A Zn atom (bonded to 4 O; 3.85 Å from the defect) at an O vacancy (charge +2; the missing O was bonded to 1 In, 1 Ga and 2 Zn; nearest metals In at 2.2 Å, Ga at 2.4 Å, Zn at 2.4 Å, Zn at 2.5 Å and In at 3.6 Å) in a-InGaZnO4 cooled at a rate of 270 × 10¹² K/s was studied in r²SCAN (remark: not checked against measurements; a learned potential made the glass; without the cell's charged background, about 0.2 eV higher per unit of positive charge; with the core hole its sign may differ), where its initial-state Zn 1s binding-energy shift (relative to its element's mean in the defect-free film) equals -0.57 eV and its initial-state Zn 1s binding-energy shift (relative to the same atom without the defect) equals -0.13 eV.